CoNi2Si6 (Immm) by DFT (LDA) -> longest Ni bond length in the first coordination shell 2.316 angstrom
ordered Mg0.5Zn0.5O (R-3m), uniaxial strain ε = +1.5% along [0001] by PBE+D3(BJ) -> theoretical energy band gap 2.34 eV; vs lab value: Mg0.5Zn0.5O (alloy): band gap = 4.5 eV (film, metastable solid solution)
SeSiZr (P4/nmm) by DFT-PBE -> bulk elastic modulus 100 GPa; vs lab value: bulk modulus = 80 GPa (tetragonal P4/nmm, 298 K, Birch-Murnaghan fit, B0' = 16, high-pressure synchrotron XRD)
ordered Sn0.5Ge0.5O2 (Pmn21) by rigid-ion Morse (force field) -> cell volume per atom 10.6 Å3/atom